DFT results

YZnSn2 [P4/nmm], (001) surface, ending in Y over Sn by r2SCAN => work function Φ 3.02 eV
cubic AgGaMgPd [F-43m, no. 216], (100) surface plane, PdAg termination above MgGa by r2SCAN => work function Φ 4.40 eV